Simulation summary

[r2SCAN+rVV10 shifted to the HSE06 gap] RbZnNpTe3 (Cmcm): refractive index at long wavelengths = 2.58, electronic permittivity = 6.68, refractive index at 589 nm = 2.61, birefringence at long wavelengths = 0.332, birefringence at 589 nm = 0.528, onset of direct absorption at 1 per μm = 1.63 eV
[r2SCAN] Na3AgPu2S6 (C2/m): magnetic moment = 0.67 μB per atom
[HSE06] RuTiZn4 (F-43m): calculated band gap = 0.26 eV
[r2SCAN+rVV10] ScTe2 (Cmcm): interband ε2 (0.5 eV) = 0.23, interband ε2 (0.75 eV) = 0.48, interband ε2 (1 eV) = 1.7, interband ε2 (1.25 eV) = 4.0, interband ε2 (1.5 eV) = 7.5, interband ε2 (2 eV) = 12
[r2SCAN] RuTa (Pmma): colour CIELAB (L*) = 79, colour CIELAB (a*) = 2, colour CIELAB (b*) = -1, colour CIELAB (C*) = 2
[r2SCAN] C2Hf3Sb2Zr (P3m1): width of hyperbolic range = 0.00 eV, mean interband ε2 from 800 to 2500 nm = 28
[r2SCAN] Os2MnAl (Fm-3m): electrons per atom (filled shells, Os 5d) = 7.2, band centre from the Fermi level (filled shells, Os 5d) = -3.01 eV, electrons per atom (filled shells, Mn 3d) = 5.6, band centre from the Fermi level (filled shells, Mn 3d) = -2.90 eV, electrons per atom (filled shells, Al 3p) = 2.4, band centre from the Fermi level (filled shells, Al 3p) = -4.22 eV
[r2SCAN] Y2PdPt3Si4 (P-4m2): nearest neighbours (Pt–Si) = 2.39 Å, nearest neighbours (Pd–Si) = 2.46 Å, nearest neighbours (Y–Si) = 3.17 Å
[r2SCAN] Ni3PtY4 (Pm): unscreened plasma energy of free electrons = 3.49 eV, least unscreened plasma energy over polarisations = 2.66 eV, lowest plasmon = 12.99 eV, plasmonic quality −ε1/ε2 at 633 nm = 0.13, sunlight absorbed by an opaque piece = 40 %, daylight through a 10 nm film = 24 %
[r2SCAN] CaGe2Pt4 (P42/mnm): width of hyperbolic range = 0.00 eV, mean interband ε2 from 800 to 2500 nm = 32
[r2SCAN+rVV10] chrysene (C18H12): mean Bader charge (C) = -0.04 e, mean Bader charge (H) = 0.05 e
[r2SCAN + SOC] Sn4TiV (I4/mcm): magnetic anisotropy constant = 0.35 MJ/m³, magnetic anisotropy energy = 0.14 meV per magnetic atom, spin magnetisation = 0.07 T
[r2SCAN+rVV10 shifted to the HSE06 gap] I3OU (C2/m): refractive index at 589 nm (at 38° from c) = 2.77, refractive index at 589 nm (at 14° from b) = 2.79, refractive index at 589 nm (at 7° from a) = 3.36
[HSE06] C3H4ON2S (P-1): calculated band gap = 3.80 eV
[r2SCAN] AlLaNiZn2 (Imm2): interband ε2 (0.5 eV) = 99, interband ε2 (0.75 eV) = 61, interband ε2 (1 eV) = 33, interband ε2 (1.25 eV) = 23, interband ε2 (1.5 eV) = 15, interband ε2 (2 eV) = 13
[r2SCAN+U] Ba2FeO5Tl (Cmc21): magnetic moment = 0.00 μB per atom